DFT results

Within DD-PBE0 on HSE06 geometries, a Ca atom occupying a Hf lattice site adjacent to a F atom occupying an O lattice site in m-hafnium dioxide (charge 0, spin 1/2, on the O site with 3 Hf at a mean 2.08 Å, about C1 symmetry, nucleus: Hf with 7 O at 2.04 to 2.26 Å, 4.01 Å from the atom with the most spin) (remark: this charge is never the stable one; the isotropic part lacks core polarization) is found to have an A$_{iso}$(¹⁷⁷Hf) of 8.37 MHz and a ¹⁷⁷Hf anisotropic hyperfine parameter b (A∥ = a + 2b) of 3.46 MHz.